{"compound": "cubic Laves phase Co2Ti", "system": "Nb-for-Co substitution, 1 in 16", "method": "r²SCAN+rVV10", "substitution energy [eV]": 0.57}
{"compound": "FeKAs", "space_group": "P4/nmm, no. 129", "system": "Cu-for-Fe substitution, 1 in 8", "method": "PBEsol", "cell parameter a [Å]": 3.843, "cell length c [Å]": 10.58, "mean dopant–neighbour distance over the 4 closest atoms [Å]": 2.397, "lattice volume change on a per-atom basis [%]": 0.794}
{"compound": "ZnRbP (11-20) surface", "space_group": "P-6m2, no. 187", "system": "12.2 Å film", "method": "HSE06", "γ_surf [J/m2]": 0.41}
{"compound": "Rh3ZrY2", "space_group": "P-3m1, no. 164", "method": "PBEsol", "remark": "without LO-TO splitting", "top zone-centre optical mode [cm-1]": 190}
{"compound": "CuYBaSe3", "space_group": "P2_1/m, no. 11", "method": "HSE06", "formation energy [eV atom⁻¹]": -1.82}
{"compound": "AlNiPt2Co2", "system": "film with its surfaces parallel to the (010) planes, about 7 Å thick (on the ordered crystal's own axes), with Fe for the outermost Al", "method": "LDA", "DOS within ~0.2 eV of EF [states/eV per atom]": 1.259, "spin polarisation in the vicinity of the Fermi level [%]": -64.55, "highest spin moment of any atom [Bohr magnetons]": 2.955}
{"compound": "Li2CuSn2", "space_group": "I41/amd", "system": "(001) surface, 9.6 Å film", "method": "SG4", "E_vac − EF [eV]": 3.71}
{"compound": "Ni3Mg2Si", "space_group": "R-3m, no. 166", "system": "neutral N interstitial, 24-atom cell", "method": "r2SCAN", "DOS within ~0.4 eV of EF [states/eV per atom]": 0.433}
{"compound": "Mo13Nb3", "space_group": "Amm2, no. 38", "system": "Mn-for-Mo substitution (site 6 of 7), 1 in 26", "method": "PBEsol", "substitution energy [eV]": 0.55}
{"compound": "Al4Co5Ti", "space_group": "P4/mmm, no. 123", "system": "neutral Ti-on-Al antisite defect (next to 5 Al, 8 Co and 1 Ti), 40-atom cell, from the pure elements", "method": "N12", "remark": "doubtful: it includes the strain energy of another functional's geometry", "E_f [eV]": 0.57}
{"compound": "AlCuSeTe (010) surface", "space_group": "Cc, no. 9", "system": "8.2 Å film", "method": "HISS", "calculated Eg^dir [eV]": 2.837}
{"compound": "AlGa2MgCa (100) surface", "space_group": "I-4m2, no. 119", "system": "4.2 Å film", "method": "HSE06", "remark": "doubtful", "E_vac − EF [eV]": 3.31}
{"compound": "GaFe2AgTe4", "space_group": "I-42m, no. 121", "system": "Rh-for-Fe substitution, 1 in 8", "method": "vdW-DF", "remark": "doubtful: the moment doesn't fit the electron count, so bands are partly filled on this k-mesh", "total magnetization of the cell [Bohr magnetons]": 2.028, "highest spin moment of any atom [Bohr magnetons]": 3.238}
{"compound": "BaPdAg2Ga4", "space_group": "R-3m", "system": "Cu substituting for Pd, 1 in 4", "method": "r2SCAN", "cell parameter a [Å]": 4.402, "cell length c [Å]": 29.50, "mean dopant–neighbour distance over the 8 closest atoms [Å]": 2.688, "lattice volume change on a per-atom basis [%]": -0.396}
{"compound": "IrLa2", "space_group": "P-3m1, no. 164", "method": "vdW-DF", "cell volume per atom [Å³/atom]": 35.2}
{"compound": "Mo2V3ZrN6", "space_group": "P3m1, no. 156", "method": "PBEsol", "DOS within ~0.4 eV of EF [states/eV per atom]": 0.498}
{"compound": "CrKSeTe", "space_group": "R3m, no. 160", "system": "neutral H interstitial, 28-atom cell", "method": "r²SCANh", "calculated largest energy gap near the Fermi level [eV]": 1.124, "calculated electronic gap between occupied and empty levels [eV]": 1.124, "total magnetization of the cell [Bohr magnetons]": 20, "highest spin moment of any atom [Bohr magnetons]": 3.282}
{"compound": "CdNa2Br2Cl2", "space_group": "Cmmm, no. 65", "method": "SCAN+rVV10", "alloy formation enthalpy from the Cmmm parent compounds Na2CdBr4 and Na2CdCl4 [meV/atom]": -7.887}
{"compound": "InGaAl3Sb5", "space_group": "Cm", "system": "(010) surface, 4.4 Å film", "method": "r2SCAN", "calculated bandgap [eV]": 1.60}
{"compound": "Pd7Ru", "space_group": "Fm-3m, no. 225", "system": "neutral vacant Ru site, 32-atom cell", "method": "HLE17", "DOS within ~0.4 eV of EF [states/eV per atom]": 1.657}
{"compound": "AuK2Sb", "space_group": "Cmcm, no. 63", "system": "neutral vacant Sb site, 32-atom cell", "method": "DD-r²SCANH", "total magnetization of the cell [Bohr magnetons]": 1, "highest spin moment of any atom [Bohr magnetons]": 0.036}
{"compound": "SnGa3La4", "space_group": "Pmm2, no. 25", "system": "neutral vacant La site (next to 5 Ga and 2 Sn), 32-atom cell", "method": "r2SCAN", "average outward movement of the atoms coordinating the defect site [Å]": 0.066, "largest host-atom relaxation distance [Å]": 0.222}
{"compound": "GaCuAu4 (100) surface", "space_group": "Cmmm, no. 65", "system": "8.3 Å film", "method": "r2SCAN", "γ_surf [J/m2]": 0.98}
{"compound": "Sc4ZrTaCo6", "space_group": "I4/mmm", "method": "PBEsol", "DOS within ~0.4 eV of EF [states/eV per atom]": 0.740, "spin polarisation in the vicinity of the Fermi level [%]": 10.19, "polycrystalline shear modulus in the Voigt-Reuss-Hill approximation [GPa]": 58.87, "E_VRH [GPa]": 154.4, "highest spin moment of any atom [Bohr magnetons]": 0.604, "alloy formation enthalpy from the P4/mmm parent compounds Sc2ZrCo3 and Sc2TaCo3 [meV/atom]": 4.571}
{"compound": "TiHfSe3Te", "space_group": "Pm, no. 6", "method": "r²SCAN+D3(BJ)", "cell parameter a [Å]": 6.350, "b lattice parameter [Å]": 3.699, "cell length c [Å]": 6.427}
{"compound": "Ti2MoHf2S5Se5", "space_group": "Cm, no. 8", "method": "r²SCAN+rVV10", "cell volume per atom [Å³/atom]": 22.0}
{"compound": "Cu2TiZrSi4", "space_group": "P4mm, no. 99", "system": "neutral vacant Zr site, 32-atom cell", "method": "r2SCAN", "average outward movement of the atoms coordinating the defect site [Å]": -0.038, "largest host-atom relaxation distance [Å]": 0.104}
{"compound": "In6Au2Pd (001) surface", "space_group": "Immm, no. 71", "system": "13.7 Å film", "method": "PET-MAD-S 1.6 (machine-learned potential)", "γ_surf [J/m2]": 0.72}
{"compound": "Zn3Pd2Sc", "space_group": "P6/mmm, no. 191", "system": "Pt-for-Pd substitution, 8.33% Pt", "method": "HSE06", "DOS within ~0.4 eV of EF [states/eV per atom]": 0.448}
{"compound": "Co2PtNi2", "space_group": "C2/m", "system": "(001) surface, 12.1 Å film", "method": "PET-OMat-S (machine-learned potential)", "γ_surf [J/m2]": 2.49}
{"compound": "Al5Zn2Ba (100) surface", "space_group": "Immm, no. 71", "system": "10.6 Å film", "method": "vdW-DF2", "remark": "doubtful: it includes the strain energy of another functional's geometry", "γ_surf [J/m2]": 0.36}
{"compound": "TiZrHf4N6", "space_group": "P-1, no. 2", "system": "Cl-for-N substitution (next to 6 Hf), 1 in 12", "method": "r2SCAN", "DOS within ~0.4 eV of EF [states/eV per atom]": 0.330}